DFT results

| formula | case | method | remark | result |
|---|---|---|---|---|
| stepped 4H-SiC(0001) surface with bilayer steps, H-terminated except at the reaction site | reaction H(g) + Cl* → HCl(g) (abstraction by a radical) at a surface C atom at a step's edge, neighbouring C capped by H, 2.62 nm² simulation cell | RPBE//r2SCAN+rVV10 | r2SCAN+rVV10 missed its lab check on barriers | activation barrier from the adsorbed state 0.03 eV; transition state energy with respect to the isolated reactants 0.13 eV; reverse barrier from the adsorbed products 1.84 eV; overall reaction barrier, maximum energy rise from any state to a subsequent state, including product desorption 0.13 eV |
| HCO* → CH* + O* step on an Ir(111) surface pre-dosed with 5.8 CH per nm² | periodic surface cell of 1.03 square nanometres | rev-vdW-DF2 | this method missed its lab check on clean surfaces' barriers; the barrier may be too high, as the path starts above the reactants' lowest state | activation energy from the adsorbed reactant 1.86 eV; activation barrier for the back reaction starting from separately adsorbed products 1.54 eV; TS energy shift, covered minus clean surface, gas-referenced 0.74 eV |
| gas-phase reaction Mo(O)HBr3 → MoOBr2 + HBr | - | ωB97M-V | not checked against measurements; unsure, as CCSD(T) disagrees; the program warned about an electronic state; the products need a change of spin | enthalpy of activation, ΔH‡, at T = 298 K for one step 60.2 kJ/mol; Gibbs free energy of activation at 298 K and 1 bar (one step) 57 kJ/mol; Gibbs free energy of activation at 500 K and 1 bar (one step) 54 kJ/mol; Gibbs free energy of activation at 700 K and 1 bar (one step) 53 kJ/mol; entropy change from reactants to transition state at 298 K and 1 bar, one step 12 J/(mol K) |
| amorphous InGaZnO_x (In/Ga/Zn molar ratio 2/2/1) | O atom (bonded to 2 In, 1 Ga and 1 Zn; 3.64 Å from the defect) at interstitial H (charge +1; as a hydroxyl; nearest metals In at 2.5 Å, In at 2.7 Å, In at 2.7 Å, In at 2.7 Å and Zn at 2.7 Å) | r2SCAN meta-GGA | not checked against measurements; a learned potential made the glass; includes a lasting rearrangement of the glass; without the cell's charged background, about 0.2 eV higher per unit of positive charge; with the core hole its sign may differ | O 1s XPS binding energy shift (initial-state approximation) referenced to the mean of all O sites in the defect-free film -0.29 eV; initial-state oxygen 1s core-electron binding energy minus that of the same atom without the defect -0.02 eV |
| freestanding nanosheet of polar Pmn2_1-phase HfO2 with (010) faces and 4 cation layers | pristine surface, indexed using lattice parameters 3.4, 5.1 and 3.8 Å | HSE06 on r2SCAN+rVV10 geometries | not checked against measurements | surface energy per unit area (mean of both faces) 0.9 J/m2; E_rel (reference: bulk monoclinic P21/c) 483.3 meV per cation; parent bulk phase energy with the monoclinic (P21/c) bulk set to zero 135.6 meV per cation; absolute electrostatic potential energy difference between the vacuum regions on either side of the slab 0.00 eV |
| amorphous InGaZnO4 quenched at 270 K/ps | O atom (bonded to 2 In and 1 Ga at 2.00 to 2.15 Å), defect-free quenched configuration #7 | r2SCAN with semicore states | such values missed their lab check; a learned potential made the glass | ¹⁷O quadrupole coupling constant (C_Q) 5.27 MHz |
| CHNH2 adsorbed on the (111) facet of CoSi2 with Si as the terminating layer | - | RPBE//rev-vdW-DF2 | the same calculation in rev-vdW-DF2 missed its lab check | energy of formation from CH4(g), NH3(g) and H2(g) 1.97 eV |
| (2×1)-reconstructed silicon (100) surface with one fluorine atom bonded to each dimer atom | one impact of a neutral 5 eV H atom, incident along the normal, on a line that passes 1.31 Å from Si 2.5 Å below the top and 0.63 Å from Si 3.9 Å below the top, slab at 0 K, depths below the host's highest atom, negative above it | r2SCAN molecular dynamics | one trajectory, not a mean | E_kin,proj(t = 12.5 fs) 5.27 eV; E_kin,proj(t = 14.4 fs) 5.37 eV; E_kin,proj(t = 21.9 fs) 0.38 eV; E_kin,proj(t = 30.6 fs) 4.31 eV; E_kin,proj(t = 37.3 fs) 3.97 eV; E_kin,proj(t = 46.4 fs) 4.04 eV |